Simulation summary

formula; case; theory; result
second transition state in the aqueous cleavage of the Si-N bond of Si(NHSiH3)2(OH)-NHSiH3 (a cluster model of silicon nitride) by H2O2 (keeping its O-O bond); "3 further explicit waters, etchant at 1 mol/L, associative path; at this point: Si-N breaks"; ωB97M-V/SMD//B3LYP-D4; "WBI of the Si–N bond to the leaving group 0.18; IAO-derived charge of the silicon center 1.78 e; IAO charge q(N) of the leaving atom -0.98 e"
SiF₃-N(CH₃)SiH₃ in water; unreacted, with the bond to be attacked shown as a dash; ωB97M-V/SMD//B3LYP-D4; "WBI of the Si–N bond to the leaving group 0.84; IAO-derived charge of the silicon center 2.08 e; IAO charge q(N) of the leaving atom -1.05 e; highest occupied MO energy -10.039 eV; E(LUMO) (may correspond to a diffuse state) 0.793 eV"
third intermediate in the aqueous cleavage of the Si-N bond of Si(OSiH3)2(NH2)-NHSiH3 (a cluster model of silicon oxynitride) by F⁻ with NH4⁺; "3 further explicit waters, etchant at 1 mol/L, its parts already together, associative path; at this point: adduct"; ωB97M-V/SMD//B3LYP-D4; "WBI of the Si–N bond to the leaving group 0.65; IAO-derived charge of the silicon center 1.79 e; IAO charge q(N) of the leaving atom -1.17 e; Wiberg bond index of the newly formed Si–F bond 0.47"
TS3 of F⁻ attack on the Si-N bond of the SiF₃-NHSi(CH₃)₃ cluster model of SiCN in aqueous solution; "3 further explicit waters, etchant at 1 mol/L, associative path; at this point: 2 H transfers"; ωB97M-V/SMD//B3LYP-D4; "WBI of the Si–N bond to the leaving group 0.57; IAO-derived charge of the silicon center 1.95 e; IAO charge q(N) of the leaving atom -1.06 e"
TS1 for F⁻ cleaving the Si-N bond of Si(OH)₃-NHSi(NH₂)₃, a Si3N4 cluster model, in water; "3 further explicit waters, etchant at 1 mol/L, associative path; at this point: Si-F forms"; ωB97M-V/SMD//B3LYP-D4; "WBI of the Si–N bond to the leaving group 0.75; IAO-derived charge of the silicon center 1.86 e; IAO charge q(N) of the leaving atom -1.20 e; Wiberg bond order of the Si–F bond being formed 0.23"
second transition state in the aqueous cleavage of the Si-N bond of Si(NH2)2F-N(SiH3)2 (a cluster model of silicon nitride) by HO2⁻ (keeping its O-O bond); "3 further explicit waters, etchant at 1 mol/L, associative path; at this point: H transfer"; ωB97M-V/SMD//B3LYP-D4; "WBI of the Si–N bond to the leaving group 0.71; IAO-derived charge of the silicon center 1.79 e; IAO charge q(N) of the leaving atom -1.31 e"
seventh intermediate in the aqueous cleavage of the Si-N bond of SiF2-NH in the ring SiF2NH(SiH2NH)3 (a cluster model of silicon nitride) by water (helped by H3PO4); "3 further explicit waters, etchant at 1 mol/L, associative path; at this point: adduct"; ωB97M-V/SMD//B3LYP-D4; "WBI of the Si–N bond to the leaving group 0.58; IAO-derived charge of the silicon center 1.93 e; IAO charge q(N) of the leaving atom -0.98 e; Wiberg bond index of the newly formed Si–O bond 0.80"
first intermediate in the wet F⁻ etch of silicon nitride, cleaving the Si-N bond of the cluster model Si(NH₂)₃-NH₂ in aqueous solution; "1 further explicit water, etchant at 1 mol/L, associative path; at this point: adduct"; ωB97M-V/SMD//B3LYP-D4; "WBI of the Si–N bond to the leaving group 0.57; IAO-derived charge of the silicon center 1.73 e; IAO charge q(N) of the leaving atom -1.00 e; Wiberg bond index of the newly formed Si–F bond 0.41"
TS2 for F⁻-mediated Si–N bond cleavage of Si(NH₂)₂(OH)–NHSiH₃ in water, a cluster model of Si₃N₄; "6 further explicit waters, etchant at 1 mol/L, associative path; at this point: H transfer"; ωB97M-V/SMD//B3LYP-D4; "WBI of the Si–N bond to the leaving group 0.49; IAO-derived charge of the silicon center 1.79 e; IAO charge q(N) of the leaving atom -1.05 e"
TS1 of Si-N scission by H₃PO₄(aq) (silicon nitride modeled as the cluster SiF₃-NHSiH₃); "1 further explicit water, etchant at 1 mol/L, associative path; at this point: Si-O forms"; ωB97M-V/SMD//B3LYP-D4; "WBI of the Si–N bond to the leaving group 0.82; IAO-derived charge of the silicon center 2.02 e; IAO charge q(N) of the leaving atom -1.20 e; Wiberg bond order of the Si–O bond being formed 0.19"
fifth transition state in the aqueous cleavage of the Si-N bond of Si(NH2)2(OH)-NHSiH3 (a cluster model of silicon nitride) by HF with acetic acid; "3 further explicit waters, etchant at 1 mol/L, its parts already together, associative path; at this point: 2 H transfers"; ωB97M-V/SMD//B3LYP-D4; "WBI of the Si–N bond to the leaving group 0.56; IAO-derived charge of the silicon center 1.80 e; IAO charge q(N) of the leaving atom -1.10 e"
intermediate (INT) along the aqueous-phase pathway for Si–N bond breaking by the H₂PO₄⁻ anion in the Si(CH₂SiH₃)(OH)₂-NHSiH₃ cluster model of SiCN; "3 further explicit waters, etchant at 1 mol/L, associative path; at this point: adduct"; ωB97M-V/SMD//B3LYP-D4; "WBI of the Si–N bond to the leaving group 0.33; IAO-derived charge of the silicon center 1.75 e; IAO charge q(N) of the leaving atom -0.94 e"
third transition state in the aqueous cleavage of the Si-N bond of Si(SiH3)2(NH2)-NHSiH3 (a cluster model of silicon-rich nitride) by water (helped by H3PO4); "3 further explicit waters, etchant at 1 mol/L, associative path; at this point: Si-O forms"; ωB97M-V/SMD//B3LYP-D4; "WBI of the Si–N bond to the leaving group 0.46; IAO-derived charge of the silicon center 0.96 e; IAO charge q(N) of the leaving atom -0.92 e; Wiberg bond order of the Si–O bond being formed 0.12"
second transition state (TS2) for breaking the Si-N bond of the Si3N4 model cluster SiF₃-NHSiH₃ with HF₂⁻(aq); "2 further explicit waters, etchant at 1 mol/L, associative path; at this point: H transfer"; ωB97M-V/SMD//B3LYP-D4; "WBI of the Si–N bond to the leaving group 0.61; IAO-derived charge of the silicon center 2.04 e; IAO charge q(N) of the leaving atom -1.07 e"
INT3 of Si-N bond cleavage in the Si₃N₄ cluster model Si(NHSiH₃)(NH₂)₂-NH₂ by H₃PO₄ in aqueous solution; "3 further explicit waters, etchant at 1 mol/L, associative path; at this point: adduct"; ωB97M-V/SMD//B3LYP-D4; "WBI of the Si–N bond to the leaving group 0.73; IAO charge q(N) of the leaving atom -0.99 e; Wiberg bond index of the newly formed Si–O bond 0.71"
third transition state in the aqueous cleavage of the Si-N bond of Si(OSiH3)2(NH2)-NHSiH3 (a cluster model of silicon oxynitride) by H2PO4⁻; "3 further explicit waters, etchant at 1 mol/L, associative path; at this point: Si-N breaks"; ωB97M-V/SMD//B3LYP-D4; "WBI of the Si–N bond to the leaving group 0.15; IAO-derived charge of the silicon center 1.89 e; IAO charge q(N) of the leaving atom -0.99 e"